Computed values

Formula & System & Method & Remark & ¹⁷⁷Hf principal hyperfine coupling constant (smallest in magnitude) [MHz] & Principal component of A(¹⁷⁷Hf) with the second-largest magnitude [MHz] & ¹⁷⁷Hf principal hyperfine coupling constant (largest in magnitude) [MHz] \\
\hline
m-HfO2 & oxygen divacancy (VO–VO), charge +1, spin 1/2, on the O site with 4 Hf at a mean 2.20 Å and the O site with 3 Hf at a mean 2.08 Å, about C1 symmetry, nucleus: Hf with 6 O at 2.04 to 2.22 Å, 6.28 Å from the atom with the most spin & HSE06 hybrid DFT & hardly checked against measurements for such a metal; the orbital term is left out, and may be large; the isotropic part lacks core polarization & 40.6 & 42.7 & 55.8 \\